TaNb3N4O4 in P1, triclinic | r²SCAN | Γ-point frequency of the computational cell's topmost phonon branch 819.3 cm-1 | ΔE_mix vs. P21/c TaNO and P21/c NbNO 0.013 meV per atom
Ti3GeO8 in C222, orthorhombic | r²SCAN | Γ-point frequency of the computational cell's topmost phonon branch 826.9 cm-1 | ΔE_mix vs. I41/amd TiO2 and I41/amd GeO2 8.628 meV per atom
Sr2PbGe3Sb3As in Cm, monoclinic | r²SCAN | Γ-point frequency of the computational cell's topmost phonon branch 186.5 cm-1 | ΔE_mix vs. Cm Sr2Ge4Sb3As and Cm Sr2Pb4Sb3As 25.88 meV per atom
MgCd3F8 in Immm, orthorhombic | r²SCAN | Γ-point frequency of the computational cell's topmost phonon branch 488.8 cm-1 | ΔE_mix vs. P42/mnm MgF2 and P42/mnm CdF2 17.31 meV per atom
In2BiP in P-4m2, tetragonal | PBEsol | Γ-point frequency of the computational cell's topmost phonon branch 271.4 cm-1 | ΔE_mix vs. F-43m InP and F-43m InBi 77.55 meV per atom
Rb2PdCl3Br in Amm2, orthorhombic | r²SCAN | Γ-point frequency of the computational cell's topmost phonon branch 315.4 cm-1
Cd2Sn2As2PSb in C2, monoclinic | LDA | Γ-point frequency of the computational cell's topmost phonon branch 315.8 cm-1
Sc2TeSe3 in Cm, monoclinic | PET-OMat-S (machine-learned potential) | Γ-point frequency of the computational cell's topmost phonon branch 236.4 cm-1 | ΔE_mix vs. Immm ScTe2 and Immm ScSe2 -8.096 meV per atom